{"formula": "Ga4PAs3", "sg": "Amm2", "xc": "PBE", "orientationally averaged effective hole mass (harmonic average) [m_e]": 0.076}
{"formula": "hexagonal lutetium phosphate", "sg": "#180", "case": "using the CePO₄ cell parameters", "xc": "PBEsol", "orientationally averaged effective hole mass (harmonic average) [m_e]": 3.508}
{"formula": "monoclinic ordered Hf₀.₅Zr₀.₅Cl₄", "sg": "#3", "case": "+1% biaxial strain parallel to (100)", "xc": "PBE+D3(BJ)", "remark": "doubtful", "orientationally averaged effective hole mass (harmonic average) [m_e]": 2.059}
{"formula": "orthorhombic ordered PbHf₀.₅Ti₀.₅O₃", "sg": "#38", "xc": "r2SCAN", "orientationally averaged effective hole mass (harmonic average) [m_e]": 0.563}
{"formula": "tetragonal Ag₂PbGeSe₄", "sg": "#82", "case": "under uniaxial strain of -1% in the [110] direction", "xc": "PBE", "remark": "doubtful", "orientationally averaged effective hole mass (harmonic average) [m_e]": 0.621}
{"formula": "trigonal SnGeSi₄", "sg": "#156", "xc": "r2SCAN", "orientationally averaged effective hole mass (harmonic average) [m_e]": 0.171, "arithmetic mean of the Voigt and Reuss shear moduli [GPa]": 55.60, "VRH Young's modulus [GPa]": 135.1, "elastic constant C11 [GPa]": 157.7, "elastic constant C12 [GPa]": 41.20}
{"formula": "Sr2ScNbO6", "sg": "P4/mmm", "xc": "PBEsol", "remark": "doubtful", "orientationally averaged effective hole mass (harmonic average) [m_e]": 1.422}
{"formula": "NaLiY2Se4", "sg": "Cm", "case": "on the lattice of NaLiY2S4", "xc": "PBEsol", "orientationally averaged effective hole mass (harmonic average) [m_e]": 0.359}
{"formula": "orthorhombic sodium niobate", "sg": "#38", "case": "under uniaxial strain of -3% in the [010] direction", "xc": "GLLB-SC", "remark": "doubtful", "orientationally averaged effective hole mass (harmonic average) [m_e]": 1.682}
{"formula": "monoclinic YScAl₂O₆", "sg": "#14", "xc": "PBEsol", "orientationally averaged effective hole mass (harmonic average) [m_e]": 1.159}
{"formula": "tetragonal Cs₂CdSnBr₂Cl₄", "sg": "#139", "xc": "r2SCAN", "orientationally averaged effective hole mass (harmonic average) [m_e]": 0.526}
{"formula": "trigonal In₅GaAs₆", "sg": "#157", "xc": "mBJ", "orientationally averaged effective hole mass (harmonic average) [m_e]": 0.141}
{"formula": "InGaAlP3", "sg": "Imm2", "xc": "PBE", "orientationally averaged effective hole mass (harmonic average) [m_e]": 0.242, "arithmetic mean of the Voigt and Reuss shear moduli [GPa]": 41.98, "VRH Young's modulus [GPa]": 105.3, "ν_H": 0.255, "Vickers hardness (empirical model) [GPa]": 6.339}
{"formula": "BaAl2TiO6", "sg": "P4/mmm", "xc": "LDA", "orientationally averaged effective hole mass (harmonic average) [m_e]": 1.764}
{"formula": "corundum-type In2O3", "sg": "R-3c", "xc": "GLLB-SC", "remark": "doubtful", "orientationally averaged effective hole mass (harmonic average) [m_e]": 1.430}
{"formula": "monoclinic ordered WS₀.₅Se₁.₅", "sg": "#12", "case": "strained +4.5% in shear between [010] and [100]", "xc": "GFN1-xTB (tight binding)", "orientationally averaged effective hole mass (harmonic average) [m_e]": 0.769, "strain-induced change in total energy [meV atom⁻¹]": 1.927, "σ_shear [GPa]": 0.695}
{"formula": "GeSiO4", "sg": "P21", "case": "+3% uniaxial strain along [100]", "xc": "MS2", "remark": "doubtful", "orientationally averaged effective hole mass (harmonic average) [m_e]": 2.886}
{"formula": "MgLu2O4", "sg": "I4/mmm", "xc": "PBEsol", "remark": "doubtful", "orientationally averaged effective hole mass (harmonic average) [m_e]": 1.310}
{"formula": "monoclinic GeSi₂N₄", "sg": "#9", "case": "-2.25% biaxial strain parallel to (001)", "xc": "GLLB-SC", "remark": "doubtful", "orientationally averaged effective hole mass (harmonic average) [m_e]": 1.437}
{"formula": "ZnIn2Te4", "sg": "I-4", "case": "at 6 GPa", "xc": "LDA", "orientationally averaged effective hole mass (harmonic average) [m_e]": 0.137}
{"formula": "Ruddlesden–Popper Sr₃Ti₂O₇", "case": "-1% biaxial strain parallel to (001)", "xc": "PBE", "orientationally averaged effective hole mass (harmonic average) [m_e]": 1.427, "strain-induced change in total energy [meV atom⁻¹]": 2.475, "⟨σ_∥⟩ (tension positive) [GPa]": -2.956}
{"formula": "trigonal ScAlBN₃", "sg": "#156", "xc": "PBE", "orientationally averaged effective hole mass (harmonic average) [m_e]": 1.296}
{"formula": "trigonal ScBN₂", "sg": "#156", "xc": "SCAN", "orientationally averaged effective hole mass (harmonic average) [m_e]": 1.171}
{"formula": "trigonal ordered MoSe₀.₂₅Te₁.₇₅", "sg": "#156", "case": "+0.5% biaxial strain parallel to (0001)", "xc": "PBE", "orientationally averaged effective hole mass (harmonic average) [m_e]": 1.432}